| crystal | case | functional | remark | result |
|---|---|---|---|---|
| F in an interfacial interstitial site of the GaP/Si(001) heterostructure | at a coverage of 0.84 × 10¹⁴ atoms cm⁻² | DFT (r2SCAN) | - | segregation energy (from the interior of Si) -0.44 eV; segregation energy (from the interior of GaP) -0.22 eV |
| Ga substituting for Si at the NiSi(010)/Si(001) interface | at a coverage of 0.84 × 10¹⁴ atoms cm⁻² | DFT (r2SCAN) | an idealized interface; this method failed its lab check | segregation energy (from the interior of Si) -0.92 eV; segregation energy (from the interior of NiSi) -0.22 eV; shift of the electron barrier (doped less clean) 0.02 eV |
| Cu in an interfacial interstitial site of the Si0.75Ge0.25/Si(001) heterostructure | at a coverage of 0.84 × 10¹⁴ atoms cm⁻² | DFT (r2SCAN) | the alloy is an ordered stand-in | segregation energy (from the interior of Si) -0.02 eV; segregation energy (from the interior of Si0.75Ge0.25) -0.07 eV |
| Ge substituting for Si at the TiN(001)/Si(001) interface | at a coverage of 0.67 × 10¹⁴ atoms cm⁻² | DFT (r2SCAN) | an idealized interface; this method failed its lab check | segregation energy (from the interior of Si) -0.16 eV; shift of the electron barrier (doped less clean) 0.00 eV |
| Ga- or In-site Al at the In0.5Ga0.5P-on-GaAs(001) interface | at a coverage of 1.56 × 10¹⁴ atoms cm⁻² | hybrid DFT (HSE06) | - | segregation energy (from the interior of GaAs) -0.10 eV; segregation energy (from the interior of In0.5Ga0.5P) 0.07 eV; partition energy (inside In0.5Ga0.5P less inside GaAs) -0.17 eV; shift of the band offsets (In0.5Ga0.5P less GaAs) -0.01 eV |
| Te in place of Si at the interface of SiO2 on Si(001), graded model | 0.42×10¹⁴ per cm² | DFT (r2SCAN) | another sort of site lies lower; an idealized interface; this method failed its lab check | segregation energy (from the interior of Si) -0.78 eV; potential step from the dopant (rise of SiO2's bands against Si's) -0.02 eV |
| Te in place of As at the interface of Pt(001) on GaAs(001) | 1.56×10¹⁴ per cm² | hybrid DFT (HSE06) | the reference site may not be converged; a lone dopant may differ; an idealized interface; the same calculation in r2SCAN failed its lab check on Si and Ge | segregation energy (from the interior of GaAs) -1.34 eV |
| Ti5Si3(10-11) film on Si(001) substrate, Pt on the Ti site at the interface | at a coverage of 0.56 × 10¹⁴ atoms cm⁻² | DFT (r2SCAN) | another sort of site lies lower; a nearly equal site gives another shift; the contact is strongly strained; an idealized interface; this method failed its lab check | segregation energy (from the interior of Ti5Si3) 0.05 eV |
| In0.5Ga0.5As/InP(001) heterojunction with an interfacial H interstitial | at a coverage of 1.43 × 10¹⁴ atoms cm⁻² | DFT (r2SCAN) | - | segregation energy (from the interior of InP) -0.02 eV; segregation energy (from the interior of In0.5Ga0.5As) 0.04 eV; partition energy (inside In0.5Ga0.5As less inside InP) -0.06 eV |
| B substituting for Si at the TiN(001)/Si(001) interface | at a coverage of 0.67 × 10¹⁴ atoms cm⁻² | DFT (r2SCAN) | an idealized interface; this method failed its lab check | segregation energy (from the interior of Si) -0.54 eV; shift of the electron barrier (doped less clean) 0.11 eV |
| Bi in place of Si at the interface of MoSi2(110) on Si(111) | 0.49×10¹⁴ per cm² | DFT (r2SCAN) | the contact is strongly strained; an idealized interface; this method failed its lab check | segregation energy (from the interior of Si) -0.91 eV; segregation energy (from the interior of MoSi2) -3.72 eV |
| Al substituting for Si at the NiSi2(001)/Si(001) interface | at a coverage of 0.84 × 10¹⁴ atoms cm⁻² | DFT (r2SCAN) | the reference site may not be converged; an idealized interface; this method failed its lab check | segregation energy (from the interior of Si) -1.68 eV; segregation energy (from the interior of NiSi2) 0.14 eV |